PBE predicts that the (11-20) surface of calcium cyanamide (CaCN2) (R-3m, No. 166) (film 3.7 angstroms in thickness) has a surface energy γ of 0.49 J m⁻².
PET-OMat-S (machine-learned potential) predicts that the Al4Ba(100) surface (I4/mmm, No. 139) (film 4.5 angstroms in thickness) has a surface energy γ of 0.74 J m⁻².
PBE+D3 predicts that the α-cristobalite silica(001) surface (film 8.8 angstroms in thickness) (remark: doubtful: it includes the strain energy of another functional's geometry) has a surface energy γ of 1.96 J m⁻². Measurements on SiO2 (phase not stated) find a mean surface energy of 0.307 J/m² (silica).
PBEsol gives the (0001) surface of titanium (Ti) (P6/mmm, No. 191) (film 6.5 angstroms in thickness) a surface energy γ of 2.09 J m⁻². Experimentally, Ti (phase not stated) has a mean surface energy of 1.69 J/m² (solid-vapor, at the melting point).
MACE-MPA-0 (machine-learned potential) predicts that the CaF2-type cobalt disilicide(111) surface (film 15.3 angstroms in thickness) has a surface energy γ of 1.51 J m⁻².
LAK gives the (0001) surface of beta-Si3N4 (P63/m) (7.3 Å film) (remark: doubtful: it includes the strain energy of another functional's geometry) a surface energy γ of 3.01 J m⁻². Experiment gives Si3N4 (phase not stated) a mean surface energy of 1.8 J/m² (clean powder).
r2SCAN predicts that the NbTaSe8(100) surface (P422, No. 89) (film 11.8 angstroms in thickness) (remark: doubtful: it includes the strain energy of another functional's geometry) has a surface energy γ of 0.11 J m⁻².
PBE gives the (111) surface of vacancy-ordered double perovskite cesium hexachloroplumbate(IV) (film 6.3 angstroms in thickness) a surface energy γ of 0.05 J m⁻².